Within r²SCAN ΔSCF, v_O-v_O in Si₂N₂O (space group Cmc2₁) (charge +2, atom: Si with 3 N at 1.75 to 1.77 Å, 1.4 Å from the defect) (remark: such values missed their lab check; the frozen core may make Si's shifts 10 to 20% too large) is found to have a Si 2p XPS chemical shift relative to the defect-free host of 0.52 eV, an initial-state contribution to the Si 2p core-level shift relative to the perfect crystal of 1.08 eV and a final-state term of the Si 2p CLS (referenced to the defect-free bulk) of -0.56 eV.